Computed values

1. Au2Ga2Al (P63/mmc): r²SCAN electrons per atom (filled shells, Al 3p) 2.1, band centre from the Fermi level (filled shells, Al 3p) -3.78 eV
2. Au8Zn3Ga2 (Cmmm): r²SCAN electrons per atom (filled shells, Ga 4p) 2.7, band centre from the Fermi level (filled shells, Ga 4p) -3.97 eV
3. BaAl3 (Pmma): r²SCAN electrons per atom (filled shells, Ba 5p) 5.9, band centre from the Fermi level (filled shells, Ba 5p) -14.03 eV, electrons per atom (filled shells, Al 3p) 2.4, band centre from the Fermi level (filled shells, Al 3p) -3.13 eV
4. HgInAlTe2Se2 (P1): r2SCAN+rVV10 electrons per atom (filled shells, Hg 5d) 10, band centre from the valence band top (filled shells, Hg 5d) -6.70 eV, electrons per atom (filled shells, In 5s) 1.1, band centre from the valence band top (filled shells, In 5s) -5.94 eV, electrons per atom (filled shells, In 5p) 1.7, electrons per atom (filled shells, Al 3p) 1.8
5. Mg8Cu2Au (C2/m): r²SCAN electrons per atom (filled shells, Cu 3d) 9.9, band centre from the Fermi level (filled shells, Cu 3d) -3.25 eV, electrons per atom (filled shells, Au 5d) 9.8, band centre from the Fermi level (filled shells, Au 5d) -5.25 eV
6. Fe8Co2Si (C2/m): r²SCAN electrons per atom (filled shells, Fe 3d) 6.8, band centre from the Fermi level (filled shells, Fe 3d) -2.64 eV, electrons per atom (filled shells, Co 3d) 7.7, band centre from the Fermi level (filled shells, Co 3d) -2.91 eV, electrons per atom (filled shells, Si 3p) 3.2, band centre from the Fermi level (filled shells, Si 3p) -4.71 eV
7. Cu10Mn2Sb4S13 (I-42m): r²SCAN electrons per atom (filled shells, Sb 5p) 2.7, electrons per atom (filled shells, S 3p) 4.8, band centre from the valence band top (filled shells, S 3p) -4.17 eV
8. C8H13NO3S (P21): r2SCAN+rVV10 electrons per atom (filled shells, N 2p) 3.7, band centre from the valence band top (filled shells, N 2p) -4.25 eV, electrons per atom (filled shells, S 3p) 1.4, band centre from the valence band top (filled shells, S 3p) -7.03 eV
9. Y8CuAg2 (C2/m): r²SCAN electrons per atom (filled shells, Y 4d) 2.1, band centre from the Fermi level (filled shells, Y 4d) -1.15 eV, electrons per atom (filled shells, Cu 3d) 9.7, band centre from the Fermi level (filled shells, Cu 3d) -3.02 eV, electrons per atom (filled shells, Ag 4d) 9.7, band centre from the Fermi level (filled shells, Ag 4d) -5.24 eV
10. Sc4MnRu3 (I4/mmm): r²SCAN electrons per atom (filled shells, Sc 3d) 1.9, band centre from the Fermi level (filled shells, Sc 3d) -1.85 eV, electrons per atom (filled shells, Mn 3d) 5.5, band centre from the Fermi level (filled shells, Mn 3d) -3.33 eV, electrons per atom (filled shells, Ru 4d) 7.6, band centre from the Fermi level (filled shells, Ru 4d) -1.83 eV
11. LaCuAl2Si (I4mm): r²SCAN electrons per atom (filled shells, Al 3p) 2.1, band centre from the Fermi level (filled shells, Al 3p) -3.68 eV, electrons per atom (filled shells, Si 3p) 2.9, band centre from the Fermi level (filled shells, Si 3p) -3.42 eV
12. La5Sn3O (P63/mcm): r²SCAN electrons per atom (filled shells, Sn 5p) 2.9, band centre from the Fermi level (filled shells, Sn 5p) -1.58 eV, electrons per atom (filled shells, O 2p) 4.8, band centre from the Fermi level (filled shells, O 2p) -4.74 eV
13. Rb5Cd2Tl11 (Amm2): r²SCAN electrons per atom (filled shells, Tl 6p) 1.9, band centre from the Fermi level (filled shells, Tl 6p) -2.36 eV
14. CaMg2Zn (P4/nmm): r²SCAN electrons per atom (filled shells, Zn 3d) 10, band centre from the Fermi level (filled shells, Zn 3d) -7.32 eV
15. VMoP2 (P-3m1): r²SCAN electrons per atom (filled shells, V 3d) 4.1, band centre from the Fermi level (filled shells, V 3d) -2.37 eV, electrons per atom (filled shells, Mo 4d) 5.5, band centre from the Fermi level (filled shells, Mo 4d) -3.28 eV, electrons per atom (filled shells, P 3p) 3.5, band centre from the Fermi level (filled shells, P 3p) -4.59 eV
16. Y2Rh12As7 (P-3): r²SCAN electrons per atom (filled shells, Y 4d) 2.0, band centre from the Fermi level (filled shells, Y 4d) -3.25 eV, electrons per atom (filled shells, Rh 4d) 8.3, band centre from the Fermi level (filled shells, Rh 4d) -2.92 eV, electrons per atom (filled shells, As 4s) 1.5, band centre from the Fermi level (filled shells, As 4s) -12.69 eV